compound; symmetry; method; remark; formation energy from the elements [eV/atom]
Sr4H7F; P-43m; r2SCAN meta-GGA; -; -1.09
Co3Ge2S2; R-3m; r2SCAN meta-GGA; doubtful: it includes the strain energy of another functional's geometry; -0.20